Ba3 Bi2 Na3 P1 (P31m)
functional: DD-PBE0
theoretical widest band gap in the vicinity of the Fermi level: 0.896 eV
theoretical HOMO-LUMO gap: 0.896 eV

MnP4 (Cc), As substituting for P (site 8 of 8), 1 in 32
functional: AK13
theoretical widest band gap in the vicinity of the Fermi level: 0.725 eV
theoretical HOMO-LUMO gap: 0.725 eV
experiment: undoped MnP4 (monoclinic 8-layer (8L), C2/c): band gap = 0.28 eV (single crystal, thermal gap, twice the resistivity activation energy, resistivity vs temperature)

CdGeP$_{2}$ chalcopyrite, silicon at the germanium position, on 1 of 10 sublattice sites
functional: PBEsol0
theoretical widest band gap in the vicinity of the Fermi level: 2.322 eV
theoretical HOMO-LUMO gap: 2.322 eV
experiment: undoped CdGeP2 (I-42d): band gap = 1.8 eV

Br6 Ge1 Tl1 Y1 (P312), neutral thallium interstitial, calculated in a cell of 27 atoms
functional: HSE
theoretical widest band gap in the vicinity of the Fermi level: 3.131 eV
net μ$_{spin}$ per cell: 1 μB
largest local magnetic moment (spin contribution): 0.259 μB